DFT results

| Crystal | Space group | Theory | Result |
|---|---|---|---|
| Cu2NiAsO6 | C2/c | r2SCAN+U | elastic stiffness constant C11 320 GPa; elastic stiffness constant C12 65.3 GPa; elastic stiffness constant C13 122 GPa; elastic stiffness constant C22 164 GPa; elastic stiffness constant C23 81.6 GPa; elastic stiffness constant C33 313 GPa |
| Ca3Ni8In | R3m | r²SCAN | elastic stiffness constant C11 184 GPa; elastic stiffness constant C12 81.1 GPa; elastic stiffness constant C13 73.8 GPa; elastic stiffness constant C33 193 GPa; elastic stiffness constant C44 47.5 GPa; elastic stiffness constant C14 -8.7 GPa |